r²SCAN+rVV10 gives TiW5Al2C4 (P3m1, no. 156) a density of states N(E) averaged over approximately EF ± 0.4 eV of 0.575 states/eV per atom.
r²SCAN+SOC gives W2ZnO4 (Fd-3m, no. 227) (biaxially strained by -2.25% in the (111) plane) a density of states N(E) averaged over approximately EF ± 0.4 eV of 0.405 states/eV per atom.
r²SCAN predicts that Sr2Fe2MnCoSi4 (C222) (remark: doubtful: the cell isn't fully relaxed) has a density of states N(E) averaged over approximately EF ± 0.4 eV of 0.660 states/eV per atom, a near-EF spin polarization of -22.18 %, a largest normal-mode wavenumber at the simulation cell's Brillouin-zone center of 347.8 cm-1 and a largest on-site spin moment of 3.545 μ_B.
HSE gives AlRhPdZn (Imm2, no. 44) a density of states N(E) averaged over approximately EF ± 0.4 eV of 0.300 states/eV per atom.
r²SCAN+rVV10 gives Ta2CSeTe (Cm, no. 8) a density of states N(E) averaged over approximately EF ± 0.4 eV of 0.187 states/eV per atom.
HSEsol gives NiPdSi4 (P4/mmm, no. 123) a density of states N(E) averaged over approximately EF ± 0.4 eV of 0.227 states/eV per atom.
HSE predicts that Cu4Ni2Sn3Sb3 (R32, no. 155) has a density of states N(E) averaged over approximately EF ± 0.4 eV of 0.328 states/eV per atom.
vdW-DF3-opt1 gives 1T-NbTe2 a density of states N(E) averaged over approximately EF ± 0.4 eV of 0.621 states/eV per atom.
HSE predicts that VCr3 (Immm) has a density of states N(E) averaged over approximately EF ± 0.4 eV of 0.442 states/eV per atom.
optB88-vdW predicts that TiTaVC2 (C2, no. 5) has a density of states N(E) averaged over approximately EF ± 0.4 eV of 0.511 states/eV per atom.
r²SCAN gives BaCdAu2Zn (F222, no. 22) a density of states N(E) averaged over approximately EF ± 0.4 eV of 0.429 states/eV per atom and a largest normal-mode wavenumber at the simulation cell's Brillouin-zone center of 139.2 cm-1.
HSE gives MoPt4 (I4/m, no. 87) a density of states N(E) averaged over approximately EF ± 0.4 eV of 0.656 states/eV per atom.
Measurements on unstrained PtMn (P4/mmm) find an ordered moment of 4.3 μB (for Mn, neutron diffraction). GGA-PBEsol predicts that CuAu-I-type PtMn (biaxially strained by +1.5% in the (110) plane) has a density of states N(E) averaged over approximately EF ± 0.4 eV of 0.626 states/eV per atom, a largest normal-mode wavenumber at the simulation cell's Brillouin-zone center of 225.5 cm-1, a largest on-site spin moment of 3.534 μ_B, an energy difference ΔE with respect to the unstrained lattice of 5.607 meV per atom and an average in-plane normal stress (+ tensile, − compressive) of 4.248 GPa.
r²SCAN+rVV10 gives ScNi2Zn (Immm, no. 71) (remark: doubtful: the average over energy may be far from the value at the Fermi level itself, and can even change the other way) a density of states N(E) averaged over approximately EF ± 0.4 eV of 0.640 states/eV per atom.
HLE17 gives In2SbAlP3As (Pm, no. 6) a density of states N(E) averaged over approximately EF ± 0.4 eV of 0.071 states/eV per atom.
GGA-PBEsol gives CrWCl4F2 (P-1, no. 2) a density of states N(E) averaged over approximately EF ± 0.4 eV of 0.616 states/eV per atom, a near-EF spin polarization of -27.52 %, a largest on-site spin moment of 2.800 μ_B and an enthalpy of mixing ΔH_mix from the R-3 end members CrWF6 and CrWCl6 of 21.42 meV per atom.
GGA-PBEsol gives La2Ag4ZnIn3 (Amm2) a density of states N(E) averaged over approximately EF ± 0.4 eV of 0.675 states/eV per atom and a largest normal-mode wavenumber at the simulation cell's Brillouin-zone center of 229.9 cm-1.
PBEsol+U predicts that Sr3Co2O6 (I4/mmm, no. 139) has a density of states N(E) averaged over approximately EF ± 0.4 eV of 0.440 states/eV per atom, a near-EF spin polarization of 35.05 % and a largest on-site spin moment of 2.198 μ_B.
r²SCAN gives Ti2NbV3N6 (R3, no. 146) a density of states N(E) averaged over approximately EF ± 0.4 eV of 0.567 states/eV per atom.
LDA gives BaAgSO (Pmmm, no. 47) a density of states N(E) averaged over approximately EF ± 0.4 eV of 0.399 states/eV per atom and a largest normal-mode wavenumber at the simulation cell's Brillouin-zone center of 430.0 cm-1.
LDA gives La2Ru4Si3GeN2 (Amm2, no. 38) a density of states N(E) averaged over approximately EF ± 0.4 eV of 0.407 states/eV per atom.
HSE12s gives MgZr3 (Fmmm) a density of states N(E) averaged over approximately EF ± 0.4 eV of 0.836 states/eV per atom.
optPBE-vdW gives TaRu3 (Pm-3m) a density of states N(E) averaged over approximately EF ± 0.4 eV of 1.172 states/eV per atom.
r²SCAN gives Ba2FeGa (R3m, no. 160) a density of states N(E) averaged over approximately EF ± 0.4 eV of 0.946 states/eV per atom and a largest on-site spin moment of 3.036 μ_B.
HSE predicts that Sc2CdGa (Immm, no. 71) has a density of states N(E) averaged over approximately EF ± 0.4 eV of 0.506 states/eV per atom.
GGA-PBEsol predicts that Ti2Ta2Mo (P-1, no. 2) has a density of states N(E) averaged over approximately EF ± 0.4 eV of 1.251 states/eV per atom.
r²SCAN+rVV10 predicts that TiNi4Ga (C2/m, no. 12) (remark: doubtful: the average over energy may be far from the value at the Fermi level itself, and can even change the other way) has a density of states N(E) averaged over approximately EF ± 0.4 eV of 0.644 states/eV per atom.
r²SCAN gives rock-salt SnP (remark: doubtful) a density of states N(E) averaged over approximately EF ± 0.4 eV of 0.332 states/eV per atom.
HSE gives HfZrV10 (C2/m, no. 12) (+1.6% (001) biaxial strain, out-of-plane dimension fixed) a density of states N(E) averaged over approximately EF ± 0.4 eV of 1.135 states/eV per atom, an energy difference ΔE with respect to the unstrained lattice of 8.512 meV per atom and an average in-plane normal stress (+ tensile, − compressive) of 5.531 GPa.
WC predicts that In6SbPTe4 (C2/m, no. 12) has a density of states N(E) averaged over approximately EF ± 0.4 eV of 0.307 states/eV per atom.
HSE gives TiV3C4 (Pmm2, no. 25) a density of states N(E) averaged over approximately EF ± 0.4 eV of 0.345 states/eV per atom and a largest normal-mode wavenumber at the simulation cell's Brillouin-zone center of 735.8 cm-1.
HSE predicts that Sn7Ge3Pb2 (P3m1, no. 156) has a density of states N(E) averaged over approximately EF ± 0.4 eV of 0.083 states/eV per atom.